Simulation summary

V2Tl (I4/mmm) | DFT-PBEsol | lowest Γ-point phonon frequency excluding acoustic modes (imaginary reported as negative): 135.6 cm^-1